Computed values

Within optB88-vdW//rev-vdW-DF2, dissociation of adsorbed NH2 into NH* and H* on Al-terminated Ni2Al3(10-11) (remark: the same calculation in rev-vdW-DF2 missed its lab check) is found to have an activation energy (Ea) relative to the adsorbed reactant state of 1.56 eV. Within rev-vdW-DF2, Cl loss from SiH3Cl* to give SiH3* and Cl* on the Si-terminated (112) facet of tetragonal-phase WSi2 already carrying 16.9 F adatoms per nm² (cell cross-section 1.24 nm^2) (remark: this method missed its lab check on clean surfaces' barriers; the surface itself rearranges; the layer has a lower arrangement that the search missed; the layer rearranges into a higher form than its reference, and a lower one may exist; may include a further rebuilding of the surface) is found to have an activation energy (Ea) relative to the adsorbed reactant state of 4.15 eV. the reaction Ti(CH3)Cl3* → Ti(CH2)Cl3* + H* on Al-terminated γ-TiAl(110) precovered with 6.6 C2H5 per nm² (cell cross-section 1.37 nm^2) was studied in RPBE//rev-vdW-DF2 (remark: the surface itself rearranges; an adsorbed state may be short-lived; the layer rearranges into a higher form than its reference, and a lower one may exist; may include a further rebuilding of the surface; the reactant is unbound in this method, so this means little), where its activation energy (Ea) relative to the adsorbed reactant state equals 3.66 eV. the reaction Rh(cyclo[CH2CHCHCHCHCH])(EtCp)* → Rh(EtCp)* + cyclo[CH2CHCHCHCHCH]* on Rh(100) was studied in r2SCAN+rVV10//rev-vdW-DF2 (remark: the same calculation in rev-vdW-DF2 missed its lab check; an adsorbate's ring lies on the surface, and has nearly left its metal; the barrier may be far too high, as the path may not begin at the reactant's lowest pose), where its activation energy (Ea) relative to the adsorbed reactant state equals 0.89 eV. Within r2SCAN+rVV10//rev-vdW-DF2, the surface reaction AlH(CH3)2(ads) → AlH(CH3)(ads) + CH3(ads) on Al/Ir-terminated IrAl(110) with preadsorbed Ir at a coverage of 15.6 nm⁻² (cell cross-section 1.02 nm^2) (remark: the same calculation in rev-vdW-DF2 missed its lab check on clean surfaces' barriers; a bond is so stretched that an adsorbate may be little more than its pieces; a pose with a barely broken bond is lower; an adsorbed state may be short-lived; it may split as it lands; further bonds break past the saddle) is found to have an activation energy (Ea) relative to the adsorbed reactant state of 0.40 eV. CH3N(CH3)CH2CHN(CH3)CH3* → CH3N(CH3)CHCH2* + N(CH3)2* on the Ni/Si-terminated NiSi(010) surface (b < a < c) was studied in rev-vdW-DF2 (remark: this method missed its lab check), where its activation energy (Ea) relative to the adsorbed reactant state equals 1.33 eV. Within r2SCAN+rVV10//rev-vdW-DF2, the reaction Al(CH3)3* → Al(CH3)2* + CH3* on Al-terminated RuAl(100) precovered with 2.5 (EtCp) per nm² (1.61 nm² cell) (remark: the same calculation in rev-vdW-DF2 missed its lab check on clean surfaces' barriers; the barrier may be far too high, as the path may not begin at the reactant's lowest pose; the saddle has no imaginary mode on a rigid slab; the layer rearranges into a higher form than its reference, and a lower one may exist; the search may have missed a lower arrangement of the layer) is found to have an activation energy (Ea) relative to the adsorbed reactant state of 0.81 eV. Within rev-vdW-DF2, Ta(CH3O)5(NH)* → Ta(CH3OH)(CH3O)4N* on the N-terminated ε-TaN(10-11) surface (remark: this method missed its lab check) is found to have an activation energy (Ea) relative to the adsorbed reactant state of 1.14 eV. the elementary step C2H6_ad → 2 CH3_ad on Al-terminated NiAl(100) was studied in RPBE//rev-vdW-DF2, where its activation energy (Ea) relative to the adsorbed reactant state equals 2.17 eV and its transition-state energy relative to the gas-phase reactant equals 2.25 eV. the reaction CCCC(C)O* → CCCCC* + O* on Al/Cu-terminated θ-CuAl2(101) was studied in optB88-vdW//rev-vdW-DF2 (remark: the same calculation in rev-vdW-DF2 missed its lab check; the surface itself rearranges), where its activation energy (Ea) relative to the adsorbed reactant state equals 0.78 eV. the reaction CoCp(CO)2* → CoCp(CO)* + CO* on Si-terminated CoSi2(111) precovered with 8.1 Cl per nm² (cell cross-section 1.49 nm^2) was studied in r2SCAN+rVV10//rev-vdW-DF2 (remark: the same calculation in rev-vdW-DF2 missed its lab check on clean surfaces' barriers; the surface itself rearranges), where its activation energy (Ea) relative to the adsorbed reactant state equals 1.21 eV and its transition-state energy relative to the gas-phase reactant equals 0.67 eV. Within optB88-vdW//rev-vdW-DF2, the reaction (CH3)2NNH2* → N(CH3)2* + NH2* on Mo(110) precovered with 2.3 (EtCp) per nm² (cell cross-section 1.75 nm^2) (remark: the same calculation in rev-vdW-DF2 missed its lab check on clean surfaces' barriers) is found to have an activation energy (Ea) relative to the adsorbed reactant state of 0.39 eV. Within rev-vdW-DF2, the MoSi2(110) surface step CH3CH2CH(a) → CH3CH2C(a) + H(a) (tetragonal phase, Mo/Si-terminated) (remark: this method missed its lab check) is found to have an activation energy (Ea) relative to the adsorbed reactant state of 0.19 eV. the reaction CH3OH* → CH2OH* + H* on Ru(0001) precovered with 1.3 (Cp) per nm² (1.59 nm² cell) was studied in optB88-vdW//rev-vdW-DF2 (remark: the same calculation in rev-vdW-DF2 missed its lab check on clean surfaces' barriers), where its activation energy (Ea) relative to the adsorbed reactant state equals 0.81 eV and its reverse barrier referenced to the products adsorbed separately equals 0.92 eV. Within rev-vdW-DF2, the reaction IrCp(CO)2* → Ir(cyclo[CCHCHCHCH])(CO)2* + H* on Ir(111) precovered with 7.4 O per nm² (cell cross-section 1.61 nm^2) (remark: this method missed its lab check on clean surfaces' barriers; the barrier may be far too high, as the path may not begin at the reactant's lowest pose) is found to have an activation energy (Ea) relative to the adsorbed reactant state of 1.58 eV and a transition-state energy relative to the gas-phase reactant of -0.75 eV. Within optB88-vdW//rev-vdW-DF2, the reaction NiCp(NO)* → Ni(cyclo[CCHCHCHCH])(NO)* + H* on Ni-terminated δ-Ni2Si(100) (axes b < a < c) precovered with 22.9 Ni per nm² (1.05 nm² cell) (remark: the same calculation in rev-vdW-DF2 missed its lab check on clean surfaces' barriers; the program warned about an electronic state) is found to have an activation energy (Ea) relative to the adsorbed reactant state of 0.93 eV, a transition-state energy relative to the gas-phase reactant of -2.80 eV and a transition-state destabilisation relative to the clean surface, both energies referenced to the gas (positive = less stable) of -1.13 eV. Within rev-vdW-DF2, CH2CC* dissociating to CHCC* + H* on Al/Cu-terminated η2-CuAl(001) (b < c < a) (remark: this method missed its lab check) is found to have an activation energy (Ea) relative to the adsorbed reactant state of 1.24 eV. Within r2SCAN+rVV10//rev-vdW-DF2, the reaction TiCpCl3* → TiCl3* + (Cp)* on Si-terminated C54-TiSi2(111) precovered with 3.3 (Cp) per nm² (cell cross-section 1.82 nm^2) (remark: the same calculation in rev-vdW-DF2 missed its lab check on clean surfaces' barriers; only an estimate, as no saddle converged) is found to have an activation energy (Ea) relative to the adsorbed reactant state of 2.72 eV and a transition-state energy relative to the gas-phase reactant of 2.05 eV. AlI3(ads) → AlI2(ads) + I(ads) on Al3Ta(110) (Al termination, Cl precoverage 8.6 nm⁻²) (cell cross-section 1.4 nm^2) was studied in r2SCAN+rVV10//rev-vdW-DF2 (remark: the same calculation in rev-vdW-DF2 missed its lab check on clean surfaces' barriers; the surface itself rearranges; the layer rearranges into a lower form than its reference; the layer has a lower arrangement that the search missed; counts from the reactant's rearranged layer; may include a further rebuilding of the surface), where its activation energy (Ea) relative to the adsorbed reactant state equals 1.41 eV. the formation of Al(CH3)2* and Cl* from Al(CH3)2Cl* on the Al/Sc-terminated Al3Sc(111) slab with Al preadsorbed at an areal density of 16.4 nm⁻² (cell cross-section 1.16 nm^2) was studied in rev-vdW-DF2 (remark: this method missed its lab check on clean surfaces' barriers; the surface itself rearranges; an adsorbed state may be short-lived), where its activation energy (Ea) relative to the adsorbed reactant state equals 0.35 eV. the reaction Ni(CH2CHCH2)(Cp)* → Ni(CH2CHCH2)* + (Cp)* on Si-terminated NiSi2(111) precovered with 7.8 Cl per nm² (cell cross-section 1.15 nm^2) was studied in RPBE//rev-vdW-DF2 (remark: the surface itself rearranges; the layer rearranges into a higher form than its reference, and a lower one may exist; DFT didn't follow the whole path), where its activation energy (Ea) relative to the adsorbed reactant state equals 4.32 eV and its transition-state energy relative to the gas-phase reactant equals 4.30 eV. Within RPBE//rev-vdW-DF2, TiO* -> Ti* + O* on TiN(100) terminated by both N and Ti is found to have an activation energy (Ea) relative to the adsorbed reactant state of 2.17 eV. Within r2SCAN+rVV10//rev-vdW-DF2, the reaction ZrCp2* → Zr(cyclo[CCHCHCHCH])(Cp)* + H* on Al-terminated D023-ZrAl3(110) (remark: the same calculation in rev-vdW-DF2 missed its lab check) is found to have an activation energy (Ea) relative to the adsorbed reactant state of 0.97 eV. Within rev-vdW-DF2, the splitting of surface-bound SiH2Cl2 into surface-bound SiHCl2 and H on the Co/Si-terminated (100) face of CoSi already carrying 13.7 adsorbed silicon atoms per square nanometer (cell cross-section 1.17 nm^2) (remark: this method missed its lab check on clean surfaces' barriers) is found to have an activation energy (Ea) relative to the adsorbed reactant state of 0.45 eV, a reverse barrier referenced to the products adsorbed separately of 1.43 eV and a transition-state energy relative to the gas-phase reactant of 0.04 eV.